Calculated properties

At the DFT-r2SCAN level, a defect pair of Si-site P and Si-site B (P_Si–B_Si) in alpha-quartz silica (space group No. 154) (in the q = 0 charge state) shows a Bader charge of one O atom 0.7 Å from the defect center of -1.47 e, a Bader charge of one O atom 2.1 Å from the defect center of -1.61 e, a mean Bader charge on 2 O atoms at 2.4 Å from the defect centre of -1.60 e, a Bader charge of one O atom 2.5 Å from the defect center of -1.61 e, a Bader charge of one O atom 2.8 Å from the defect center of -1.58 e and a Bader charge of one O atom 3.0 Å from the defect center of -1.60 e. At the r2SCAN on r2SCAN+rVV10 geometries level, a surface O atom (bonded to 3 Hf; 1.7 Å below the surface's top heavy atom; one of 4 alike) of fluorinated monoclinic HfO2(001) with 7.6 × 10¹⁴ bridging F atoms/cm² (remark: one of several forms of this termination; the surface is metastable, as it has a lower form) shows a ground-state Bader charge of O of -1.31 e and a q_Bader(O) with the core hole (hole charge included) of -0.79 e. At the DFT-r2SCAN level, a defect pair of an O-site vacancy and O-site N (V_O–N_O) in α-aluminum oxide (space group No. 167) (charge -1, atom: O with 4 Al at 1.83 to 2.02 Å, 2.6 Å from the defect) shows a ground-state Bader charge of O of -1.69 e and a change in O Bader charge relative to the perfect crystal of -0.02 e. According to DFT-r2SCAN, a defect pair of the O self-interstitial and Zn-site Al (O_i–Al_Zn) in IGZO (InGaZnO4) (space group No. 10) (Ga and Zn in ordered rows, defect charge -1, O site: O–Ga 1.89–1.90 Å (×2), O–Zn 1.99–2.34 Å (×2)) has a Bader charge of one O atom 1.2 Å from the defect center of -1.41 e, a Bader charge of one O atom 1.3 Å from the defect center of -1.40 e, a Bader charge of one Zn atom 2.3 Å from the defect center of 1.36 e, a mean Bader charge on 2 O atoms at 2.4 Å from the defect centre of -1.36 e, a Bader charge of one Ga atom 2.5 Å from the defect center of 1.90 e and a Bader charge of one Ga atom 2.6 Å from the defect center of 1.90 e.